Calculated properties

## MgSO4 [Pnma], interstitial Mg, in the growth that favours it most
r²SCAN with HSE06 band edges results
remark: further charges may be stable
defect formation energy at mid-gap: 2.66 eV

## chalcopyrite silver gallium ditelluride, Te vacancy (V_Te), in the growth regime where the defect forms most readily
r²SCAN+rVV10 with HSE06 band edges results
defect formation energy at mid-gap: 1.95 eV

## cadmoselite (cadmium(II) selenide), Cd-site Ag (Ag_Cd), in the growth regime where the defect forms most readily
r²SCAN+rVV10 with HSE06 band edges results
remark: further charges may be stable
defect formation energy at mid-gap: 0.65 eV

## Cs1 K1 S3 Zr1 [C2/c, no. 15], S-site N (N_S), Wyckoff position 8f (0.22, 0.04, 0.5), at the chemical potential limit most favorable to the defect
r²SCAN+rVV10 with HSE06 band edges results
defect formation energy at mid-gap: 1.35 eV